Computed values

We ran DFT (PBEsol) on a large two-dimensional adatom island on the (111) face of rhodium (space group Fm-3m) (unreconstructed surface, 2D Wulff shape, T = 0 K, steps included: close-packed A-type (square microfacet), close-packed B-type (triangular microfacet), open along [11-2]) (remark: the same calculation in r2SCAN+rVV10 missed its lab check) and found that its maximum-to-minimum width ratio of the island is 1.15, its fraction of the island perimeter made up of A steps is 43 %, its proportion of the island's edge length made up of B-type steps is 56 % and its open [11-2] step share of the island perimeter is 0.0 %. We ran DFT (PBEsol) on the jump of one solute Ga atom into a neighboring Ag vacancy in Ag (space group Fm-3m) (2.9 Å jump with fractional vector 0, 0.5, 0.5) (remark: not checked against measurements) and found that its migration barrier is 0.37 eV. We ran r²SCAN on HSE06 geometries on a germanium–vacancy defect pair (Ge(Si)–V(O)) in α-quartz silica (space group P3_221) (charge -1, spin 1/2, about C1 symmetry, nucleus: Ge with 3 O at 1.84 to 1.87 Å and 1 Si at 2.62 Å, part of the defect and with the most spin) (remark: a lower, rearranged state exists) and found that its ⁷³Ge NQCC (eQV_zz/h) is 53.3 MHz and its spin-up minus spin-down electron count in the atom's Voronoi cell is 0.331 electrons. We ran r2SCAN meta-GGA on a boron–phosphorus defect pair (B(Ge)–P(Ge)) in diamond-cubic germanium (at the measured lattice, charge 0, atom: Ge with 1 P at 2.45 Å and 3 Ge at 2.46 to 2.49 Å, 2.4 Å from the defect) and found that its QTAIM atomic charge of Ge in the ground state is 0.15 e and its Δq_Bader(Ge) relative to the pristine bulk is 0.15 e. When SiMe3(OEt) adsorbed on hydroxylated α-Al2O3(0001), with 15.3 bridging OH per nm² (coverage 0.73 × 10¹⁴ cm⁻², molecular state) is calculated with r²SCAN+rVV10, the Bader charge on the adsorbate (net, positive for electron loss) is 0.01 e and the change in vacuum level on adsorption is -0.21 eV. We ran PBEsol ΔSCF on HSE06 geometries on a Si atom (bonded to 4 O at 1.60 to 1.62 Å; 6.0 Å into the amorphous SiO2 from the interface) in a stack of SiO2 on Si(001) (model 4) (remark: atoms' shifts narrowly missed their lab check; one small model of the interface; the frozen core made Si's shifts 12% too large in test molecules; includes this model's interface dipole) and found that its Si 2p XPS peak shift towards higher binding energy from the average position inside the elemental silicon is 3.67 eV, its ΔEB(Si 2p, initial state) relative to the Si interior mean is 1.29 eV and its final-state contribution to the Si 2p core-level shift relative to the mean line inside the silicon is 2.38 eV. We ran ωB97X-D3(BJ) on gaseous CuCl(py) (name: chloro(pyridine)copper) and found that its Cu–Cl separation is 2.092 Å, its Cu–N separation is 1.923 Å and its angle between the Cu–Cl and Cu–N bonds is 180 degrees. We ran r²SCAN ΔSCF on an O atom (of a hydroxyl; neighbours Zn at 1.96 Å (which has 5 O), In at 2.14 Å (5 O); H at 0.987 Å; 0.99 Å from the defect) at interstitial H (charge -1; as a hydroxyl; nearest metals Zn at 2.3 Å, In at 2.6 Å, Zn at 2.9 Å, In at 2.9 Å and Ga at 2.9 Å) in a-InGaZnO4 at a low density of 5.53 g/cm³ (remark: a learned potential made the glass; metals trap two of the electrons, and in HSE06 such forms are almost never as stable as charge +1; without the cell's charged background, about 0.2 eV higher per unit of positive charge) and found that its O 1s binding energy relative to the average for oxygen in the defect-free film is 0.67 eV. When the electron-induced cleavage of a free AlF(NH2)2 molecule into neutral AlF(NH2), the NH2⁺ fragment ion and 2 outgoing electrons is calculated with B2GP-PLYP-D3(BJ)//ωB97X-D3(BJ) (remark: not checked against measurements), the thermochemical reaction threshold ΔE(0 K) is 15.64 eV. We ran DFT (PBEsol) on the B step (close-packed, with a triangular microfacet) on the (111) surface of CoSi2 (fluorite structure, unreconstructed, terrace ending in a whole Si-Co-Si layer, one layer high, from the vicinal (221) surface with terraces 10.8 Å wide, lowest-energy edge termination in PBEsol at midway chemical potentials, whose least coordinated atom is Co with 6 neighbours, stoichiometric) (remark: rough, as it depends on the slab's thickness; such dipoles came out smaller than the few measured ones) and found that its step-induced dipole moment μ per edge repeat (μ > 0 lowers the work function) is 0.135 D. When a substitutional silicon impurity at the beryllium site (Si(Be)) in wurtzite beryllium oxide (charge state 0, defect concentration 1×10²⁰ cm⁻³, orientational average) is calculated with PBEsol (partly with r²SCAN force constants) + T-matrix and Boltzmann transport (remark: the same calculation in r2SCAN missed its lab check; rough, as a distortion around the defect is nearly unstable), the drop in κ_lat at T = 300 K is 67 % and the increase in inverse thermal conductivity at 300 K is 5.5 m K/kW. When the reaction [C2F3O2]* + Ru(tmm)(CO)3 → [C2F3O2]Ru(tmm)(CO)2* + CO (Ru(tmm)(CO)3 = tricarbonyl(trimethylenemethane)ruthenium) at a full inhibitor layer of CF3COOH (bound by CF3COOH → C2O2F3* + ½ H2; 6.1 per nm²), less one molecule per cell, on bare Cu(111) surface (simulation cell cross-section 1.48 nm²) is calculated with optB88-vdW//r²SCAN+rVV10 (remark: not checked against measurements), the ΔE_rxn (separated reactants → adsorbed products) is 1.58 eV and the ΔE_rxn (separated reactants → separated products) is 1.62 eV.